Calculated properties

| formula | symmetry | method | result |
|---|---|---|---|
| Na3Dy3PaS8 | R-3m | r2SCAN | electron density of states mass 0.58 m_e; effective density of conduction states at 300 K 1.1e+19 per cm³; distance to the next conduction band of its spin 0.05 eV; distance to the conduction bottom of the other spin 0.10 eV; hole density of states mass 10 m_e; effective density of valence states at 300 K 8.5e+20 per cm³ |
| Ba2MgNpO6 | Fm-3m | HSE06 | computed least direct gap 4.17 eV |
| Sc2CrIrO8 | Cmmm | r2SCAN | volume 11.1 Å³ per atom |
| Ba2ScAlO5 | Cm | r2SCAN | mean electron mass 0.80 electron masses |
| Hf2ZrGeO8 | I-42m | HSE06 | computed least direct gap 6.09 eV; computed band gap with spin-orbit coupling 5.99 eV; computed least direct gap with spin-orbit coupling 6.09 eV |
| Pd9Sn2Te | P4/mmm | r2SCAN | bulk modulus 156 GPa |
| CaPd2P | Pnma | r2SCAN | interband ε2 (3 eV) 12; interband ε2 (5 eV) 6.1 |
| Pt2NiGe | Fmmm | r2SCAN | elastic constant (C44) 98.7 GPa; elastic constant (C55) 52.8 GPa; elastic constant (C66) 67.4 GPa |
| Y5InTe4 | I4/m | r2SCAN+rVV10 | shear modulus 35.3 GPa; Young's modulus 89.1 GPa; Poisson ratio 0.26; density 6.07 g/cm³; hydrostatic bulk modulus 62.7 GPa; universal anisotropy index 1.8 |
| CeAgPa2O8 | F222 | r2SCAN | mean Bader charge (Ag) 1.06 e; mean Bader charge (Ce) 2.42 e; mean Bader charge (Pa) 2.99 e; mean Bader charge (O) -1.18 e |
| TiTaMn2 | Fm-3m | r2SCAN | shear modulus 85.0 GPa; Young's modulus 224 GPa; Poisson ratio 0.32; density 10.3 g/cm³; hydrostatic bulk modulus 203 GPa; universal anisotropy index 0.74 |
| V4Ru5Pd | P4/mmm | r2SCAN | nearest neighbours (V–Ru) 2.44 Å; nearest neighbours (Ru–Pd) 2.81 Å |